When Mo₇Ti [P4/mmm] (ε_biax = -1% in the (001) plane) is calculated with EAM (force field), the strain energy is 4.314 meV/atom and the mean biaxial stress (tension positive) is -4.404 GPa.
When Al₃In₂P₄As [Imm2] is calculated with PET-OMat-S+D3(BJ) (machine-learned potential), the cell volume per atom is 22.6 Å^3/atom.
When GaCoRuZr [F-43m] is calculated with HSE06 hybrid DFT, the cell volume per atom is 14.4 Å^3/atom.
When Ti₂CSi [P6₃/mmc] (ε_biax = +1.5% in the (0001) plane) is calculated with SCAN, the strain energy is 6.059 meV/atom and the mean biaxial stress (tension positive) is 4.786 GPa.